DFT results

Within a dielectric-dependent hybrid + spin-orbit coupling, the KTaO3/KNbO3 interface on SrTiO3(001) (remark: this method failed a lab check: barrier for electrons) is found to have a conduction-band edge of KNbO3 above that of KTaO3 of -0.672 eV.
Within r²SCAN+rVV10, orthorhombic Cu2SnTe3(010) on a tetragonal PrSF(001) substrate (remark: this method failed a lab check: work of separation) is found to have an interface separation energy of 0.26 J m⁻².
the AlP(001)–Ti5Si3 interface was studied in r²SCAN, where its interfacial energy σ equals 0.77 J m⁻².
Within r²SCAN+rVV10, a MoSTe/WSeS van der Waals heterostructure is found to have a binding energy per unit area of 18.01 meV Å⁻², an interlayer spacing of 3.639 Å and an interface dipole of -0.117 eV.
amorphous SiO2 on GaAs was studied in dielectric-dependent PBE0 (remark: a learned potential made the glass; this method failed its lab check), where its theoretical Eg of the dielectric equals 9.830 eV.
Cmmm Nb5B6(010) on P42/mnm RuO2(110) was studied in r²SCAN+rVV10, where its interface separation energy equals 4.82 J m⁻², its shortest distance across the interface equals 2.03 Å and its work function of Nb5B6 minus that of RuO2 equals -1.19 eV.
amorphous Al0.6Ta0.4O1.16N0.5 on Si was studied in r²SCAN (remark: a learned potential made the glass; this method failed its lab check), where its dielectric film density equals 5.444 g/cc and its high-frequency dielectric constant of the insulator equals 3.907.
Within r²SCAN+rVV10 with HSE06 band edges, a tetragonal CuInSe2(110)/tetragonal Ga2AsP(100) [zincblende (110)] junction (remark: not checked against measurements) is found to have a valence-band edge of CuInSe2 above that of Ga2AsP of -0.11 eV and a conduction-band edge of CuInSe2 above that of Ga2AsP of -1.13 eV.
Within r²SCAN+rVV10 with HSE06 band edges, Fm-3m NbC(100) on Pnma GeS(100) (remark: this method failed a lab check: a barrier's change between two metals on one substrate) is found to have a Schottky barrier height for electrons of 0.34 eV and a Schottky barrier height for holes of 1.35 eV.
Within r²SCAN+rVV10 with HSE06 band edges, orthorhombic TaB(010) deposited on cubic ZnTe(110) (remark: this method failed a lab check: a barrier's change between two metals on one substrate) is found to have a Schottky barrier height for electrons of 1.02 eV and a Schottky barrier height for holes of 1.02 eV.
Within r²SCAN+rVV10 with HSE06 band edges, cubic TiC(100) deposited on cubic In2O3(100) (remark: this method failed a lab check: a barrier's change between two metals on one substrate) is found to have a Schottky barrier height for electrons of -0.08 eV and a Schottky barrier height for holes of 2.69 eV.
a hexagonal MoS2(0001)/orthorhombic CaCl2(100) junction was studied in r²SCAN+rVV10 with HSE06 band edges, where its valence-band edge of MoS2 above that of CaCl2 equals 3.08 eV and its conduction-band edge of MoS2 above that of CaCl2 equals -2.52 eV.
the AlGaN2(000-1)–LaIr5 interface was studied in r²SCAN, where its interfacial energy σ equals 0.38 J m⁻².
the Al0.375In0.625P/AlAs interface on GaAs(110) was studied in HSE06 + spin-orbit coupling, where its conduction-band edge of AlAs above that of Al0.375In0.625P equals -0.042 eV, its valence-band edge of Al0.375In0.625P above that of AlAs equals -0.067 eV, its theoretical band gap Eg of Al0.375In0.625P equals 2.078 eV and its theoretical band gap Eg of AlAs equals 1.969 eV.
the SiO2(110) (rutile structure)/Mo(110) interface was studied in r²SCAN+rVV10 (remark: this method failed a lab check: a work of adhesion's change between two substrates), where its work of interfacial separation per unit area equals 1.66 J m⁻², its Wad (capped at 2γ_metal) equals 1.66 J m⁻² and its Young–Dupré contact angle equals 121 degrees.
cubic YMg(110) on a tetragonal Hf2Si(101) substrate was studied in r²SCAN+rVV10, where its interface separation energy equals 2.63 J m⁻², its shortest distance across the interface equals 2.72 Å and its work function of YMg minus that of Hf2Si equals 0.19 eV.
YIr2 on GaAs(001) was studied in r²SCAN, where its interfacial energy σ equals 0.44 J m⁻².
cubic TiIr3(110) deposited on tetragonal HgCdTe2(100) [zincblende (110)] was studied in r²SCAN+rVV10 with HSE06 band edges (remark: this method failed a lab check: a barrier's change between two metals on one substrate), where its Schottky barrier height for electrons equals -0.31 eV and its Schottky barrier height for holes equals 0.74 eV.
Within r²SCAN, the a-Al2O3–crystalline Mo3Ni interface (remark: a learned potential made the glass) is found to have a work function of the separated electrode of 4.478 eV and a work of adhesion Wad for rigid separation of 1.957 J m⁻².
crystalline Ta3Pt on amorphous HfSiO4 with 2 O/nm² between them was studied in r²SCAN with HSE06 band edges (remark: a learned potential made the glass; doubtful), where its Schottky barrier height for holes equals 4.386 eV.
the SiGe(110)–ZrIr3 interface was studied in r²SCAN, where its interfacial energy σ equals -0.08 J m⁻².
Within r²SCAN+rVV10 with HSE06 band edges, P-6m2 InSe(0001) on Fm-3m RbBr(100) is found to have a valence-band edge of InSe above that of RbBr of 0.95 eV and a conduction-band edge of InSe above that of RbBr of -3.31 eV.
cubic ZrO2(110) on an orthorhombic BaI2(100) substrate was studied in r²SCAN+rVV10, where its interface separation energy equals 0.39 J m⁻², its shortest distance across the interface equals 3.07 Å and its interface dipole equals 0.19 eV.
Bi_Si at the Ti5Si3(10-11)/Si(001) interface (1.69×10¹⁴ per cm²) was studied in r²SCAN (remark: another sort of site lies lower; a lone dopant may differ; an idealized interface; this method failed its lab check), where its electron injection barrier at the contact equals 0.16 eV and its hole barrier height equals 0.62 eV.
RhGe on AlN(0001) was studied in r²SCAN with HSE06 band edges (remark: this method failed its lab check), where its Schottky barrier height for electrons equals 2.47 eV and its Schottky barrier height for holes equals 3.14 eV.
tetragonal La2O2Te(101) on an InSe(0001) [P-6m2] substrate was studied in r²SCAN+rVV10, where its interface separation energy equals 0.36 J m⁻², its shortest distance across the interface equals 3.29 Å and its interface dipole equals -1.35 eV.
Within r²SCAN, the Si(110)–CoSi interface, with Ga segregated at the interface is found to have an interfacial energy σ of 1.58 J m⁻².
the Ge0.28125Si0.71875/Sn0.09375Ge0.90625 interface on Ge(001) was studied in HSE06 + spin-orbit coupling, where its conduction-band edge of Sn0.09375Ge0.90625 above that of Ge0.28125Si0.71875 equals 0.491 eV, its valence-band edge of Ge0.28125Si0.71875 above that of Sn0.09375Ge0.90625 equals -0.588 eV, its theoretical band gap Eg of Ge0.28125Si0.71875 equals 0.556 eV and its theoretical band gap Eg of Sn0.09375Ge0.90625 equals 0.459 eV.
Within r²SCAN+rVV10 with HSE06 band edges, hexagonal ZrTe(11-20) deposited on cubic CeO2(111) (remark: this method failed a lab check: a barrier's change between two metals on one substrate) is found to have a Schottky barrier height for electrons of 0.70 eV and a Schottky barrier height for holes of 2.77 eV.
a monoclinic SrSiO3(10-1)/trigonal CaMg2N2(10-11) junction was studied in r²SCAN+rVV10 with HSE06 band edges, where its valence-band edge of SrSiO3 above that of CaMg2N2 equals -4.14 eV and its conduction-band edge of SrSiO3 above that of CaMg2N2 equals -0.99 eV.
Within r²SCAN+rVV10, TiSi2(001) [Cmcm] on a tetragonal CuAlSe2(101) substrate (remark: this method failed a lab check: work of separation) is found to have an interface separation energy of 1.20 J m⁻².
Within r²SCAN+rVV10 with HSE06 band edges, P4/nmm BaHCl(001) on Pnma Sr3SiO(010) is found to have a valence-band edge of BaHCl above that of Sr3SiO of -4.40 eV and a conduction-band edge of BaHCl above that of Sr3SiO of -0.65 eV.